First-principles data

Formula & Space group & System & Method & Remark & Result \\
\hline
cubic CdTe & F-43m & interstitial-type Frank partial dislocation, b = 1/3⟨111⟩, line direction ⟨110⟩, stacking fault on (111), lowest-energy core structure found, dislocation dipole array with core separation 24 Å & r²SCAN & not checked against measurements & shortest Cd-Te bond length at the Te core 2.69 angstrom; d$_{max}$(Cd–Te) at the Te core 3.06 angstrom; d$_{min}$(Te-Te) at the Te core 2.75 angstrom; maximum Te–Te bond length at the Te core 2.81 angstrom \\
vanadium on S's site in free-standing monolayer 2H-MoS$_2$ & - & - & r²SCAN+rVV10 & a lower bound, as the guest's own compounds aren't counted; not checked against measurements & formation energy at q = 0 under molybdenum-rich conditions with body-centered cubic vanadium as the V source 2.34 eV; formation energy at q = 0 under sulfur-rich conditions with body-centered cubic vanadium as the V source 3.72 eV \\
H-MoSTe on WSe$_2$ (bilayer, AbA CaC, Te-Mo-S bottom to top) & - & stacking written from the bottom layer up, anion sites capitalized, lattice mismatch fully accommodated by strain & rev-vdW-DF2 & not checked against measurements & ΔV (top vacuum − bottom vacuum) -1329.5 mV; interlayer shear phonon frequency with the layers treated as rigid 16.4 cm⁻¹; out-of-plane rigid-layer mode frequency 26.9 cm⁻¹ \\
2H-WSe2 & P63/mmc & vacancy of W next to a vacancy of W, 2H polytype, at the measured lattice, charge 0 & r²SCAN & such values missed their lab check, which had only other elements & initial-state Se 3d BE shift vs. pristine bulk (one atom, 4.2 Å from defect center) 0.19 eV; W 4f binding energy shift from the defect-free crystal in the initial-state approximation, for one atom 4.8 Å from the defect centre (lower value of 2 site types at this distance) 0.14 eV; initial-state W 4f core-level binding energy shift relative to the pristine crystal for an atom 4.8 Å from the defect center (higher value of 2 inequivalent site types at that distance) 0.22 eV; initial-state W 4f BE shift vs. pristine bulk (one atom, 5.1 Å from defect center) 0.23 eV \\
hcp Ru(0001) / 7.1 O atoms per nm² / fcc Rh(111) junction & - & bottom-to-top order, ≤0.3% strain, close-packed directions aligned & r²SCAN + Landauer transport & this method missed its lab check on sharp joins of pure metals; an idealized interface; it has moments that may be an artifact & specific resistance 0.622 fΩ m²; mean electron reflection probability for incidence from the lower Ru 49.0 %; ⟨R⟩ for electrons impinging from the top Rh lead 59.8 %; area-normalized Landauer conductance 0.8745 ×10¹⁵ S/m² \\
a-SiO$_2$ with OH coverage of 4.1 nm⁻² & - & Si atom (in a molecule with no bond to the surface; bonded to 4 O) of intact adsorbed Si(OEt)4, coverage 0.69 × 10¹⁴ cm⁻² & r²SCAN ΔSCF on r²SCAN+rVV10 geometries & not checked against measurements; one small patch, and a learned potential made the glass; the surface is metastable, as it has a lower form & core-level Si 2p3/2 binding-energy shift (relative to Si bonded to 4 O in gaseous Si(OEt)4) 0.49 eV; initial-state part of the Si 2p3/2 shift (relative to Si bonded to 4 O in gaseous Si(OEt)4) 1.12 eV; final-state (screening) part of the Si 2p3/2 shift (relative to Si bonded to 4 O in gaseous Si(OEt)4) -0.63 eV \\
amorphous In-Ga-Zn-O (In:Ga:Zn = 5:1:3) & - & O atom (bonded to 4 In; 3.14 Å from the defect) at interstitial H (charge -1; as a hydroxyl; nearest metals Zn at 2.4 Å, In at 2.6 Å, In at 2.7 Å, In at 2.7 Å and In at 2.8 Å) & r²SCAN & such values missed their lab check; a learned potential made the glass; it may ionize in a larger cell; metals trap two of the electrons, and in HSE06 such forms are almost never as stable as charge +1; the sign means little, as η is near 1 & ¹⁷O C_Q 2.65 MHz; electric field gradient asymmetry parameter 0.97 \\
aqueous complexation reaction [Cu(H$_2$O)$_6$]2+ + CH$_5$N = [Cu(CH$_5$N)(H$_2$O)$_5$]2+ + H$_2$O & - & ligand, in any protonation state: methylamine & ωB97M-V/SMD//B3LYP-D4 with 12 explicit outer waters & this method missed its lab check; the method's mean absolute error on like measurements is 1.8 log units & log K for binding at 25 °C 7.0; standard molar Gibbs energy of reaction at 25 °C -40.0 kJ/mol \\